First-principles data

crystal & symmetry & system & experimental value & theory & formation energy per atom [eV/atom] \\
\hline
Bi2In2Te5 & P-3m1 & - & - & vdW-DF-cx & -0.20 \\
Hf₆NiBi₂ & P6̄2m & - & - & DFT (r2SCAN) & -0.31 \\
Ba2ZnUO6 & Fm-3m & - & - & hybrid DFT (HSE06) & -2.89 \\
Rh₃InSnSe₂ & R3̄m & - & - & DFT (r2SCAN) & -0.52 \\
BiTi₇Si₈O₂₈ & C2 & - & - & r²SCAN+U & -3.04 \\
CaMg₁₄CrO₁₆ & Pmmm & - & - & hybrid DFT (HSE06) & -2.70 \\
BaSr₂O₃ & Immm & - & - & r²SCAN+rVV10 & -2.95 \\
ZnBeSi2N4 & Pc & - & - & hybrid DFT (HSE06) & -1.06 \\
Bi₂(SeO₄)(TeO₃)₂ & C2/c & - & - & DFT (r2SCAN) & -1.12 \\
Mg2CoIr5B2 & P4/mbm & - & - & DFT (r2SCAN) & -0.43 \\
Li5Ni7O12 & P1 & - & - & DFT (r2SCAN) & -1.47 \\
Mn₅Ni₈Sn₃ & R3̄m & - & - & r²SCAN+rVV10 & -0.26 \\
PmAgBi₂ & P4/nmm & - & - & r²SCAN+rVV10 & -0.62 \\
Ce₅Ge₃C & P6₃/mcm & - & - & DFT (r2SCAN) & -0.72 \\
NbMo2 & Fmmm & - & - & DFT (r2SCAN) & -0.07 \\
NaNiIO₆ & P312 & - & - & r²SCAN+U+rVV10 & -0.83 \\
Zr₆CoAs₂ & P6̄2m & - & - & r²SCAN+rVV10 & -0.80 \\
Ba₃Pd₄Bi₄ & Immm & - & - & r²SCAN+rVV10 & -0.69 \\
Ba2PdCu & R3m & - & - & DFT (r2SCAN) & -0.33 \\
SrNi₄O₈ & R3̄m & - & - & r²SCAN+U+rVV10 & -1.23 \\
Ca₂Bi₂Se₅ & Pnma & - & - & r²SCAN+rVV10 & -1.21 \\
V20Si3C8Cl & P422 & no spin & - & DFT (r2SCAN) & -0.51 \\
BiSb₇Te₁₂ & C2/m & - & - & r²SCAN+rVV10 & -0.15 \\
Rb4OBr2 & P-62m & - & - & r²SCAN+rVV10 & -1.61 \\
Ti₂CSb & P6₃/mmc & - & - & DFT-PBEsol & -0.77 \\
In₃AlP₄ & P4̄3m & - & - & r²SCAN+rVV10 & -0.44 \\
Li2Pd2Al & R-3m & - & - & r²SCAN+rVV10 & -0.58 \\
Fe₃Pd₁₃ & Amm2 & - & - & DFT (r2SCAN) & -0.13 \\
KLaTe4 & P4/nbm & - & - & DFT (r2SCAN) & -1.20 \\
TbNiSi₂ & Cmcm & - & - & DFT (r2SCAN) & -0.89 \\
alpha-diarsenic triselenide & - & - & formation enthalpy -102.5 kJ/mol, or -0.2125 eV/atom (monoclinic, 298.15 K) & r²SCAN+rVV10 & -0.14 \\
CuMg₂AlSe₄ & Pmn2₁ & - & - & DFT (r2SCAN) & -1.10 \\